Simulation summary

1. TiGe3O8 (C2/m): DFT-PBE hole mass (harmonic mean over directions) 1.438 m_e